{"formula": "CoFeHf", "sg": "Imma", "xc": "r2SCAN", "states at Fermi level with spin-orbit coupling [per eV per atom]": 0.63, "cohesive energy with spin-orbit coupling [eV/atom]": 5.36}
{"formula": "ZnZr₂ScN", "sg": "P4/mmm", "xc": "r2SCAN", "states at the Fermi level per eV per atom of its element (Sc 3d)": 0.49, "states at the Fermi level per eV per atom of its element (Zr 4d)": 0.77, "states at the Fermi level per eV per atom of its element (Zn 3d)": 0.017, "states at the Fermi level per eV per atom of its element (N 2p)": 0.041}